First-principles data

calcite-type CoCO3 / PBEsol+U (remark: not the ground state) / computed gap between filled and empty levels 2.380 eV
HfMoSi (space group Pnma), (010) surface plane, 3.5 Å thick film / DFT-PBE / density of states within about 0.2 eV of the Fermi level 0.788 states/eV per atom